Q: What does r²SCAN+rVV10 with HSE06 band edges give for a W(110) coating on tetragonal zirconia-structured HfO2(001)?
A: The electron barrier is 2.10 eV.

Task: estimate the r²SCAN+rVV10 with HSE06 band edges result for 1L-SnSe2 in contact with PtTe2 (remark: this method failed a lab check: a barrier's change between two contacts, against spectra).
Answer: electron barrier 0.173 eV and hole barrier 1.26 eV

Task: estimate the r²SCAN+rVV10 with HSE06 band edges result for the body-centered cubic Ta(110)/cubic SrTiO3(100) contact (remark: this method failed a lab check: a barrier's change between two metals on one substrate).
Answer: electron barrier 0.175 eV and hole barrier 3.16 eV

Q: What does r²SCAN+rVV10 with HSE06 band edges give for Fm-3m Co(100) on I4/mmm SnF4(001) (remark: this method failed a lab check: a barrier's change between two metals on one substrate)?
A: The electron barrier is 0.0246 eV and the hole barrier is 5.52 eV.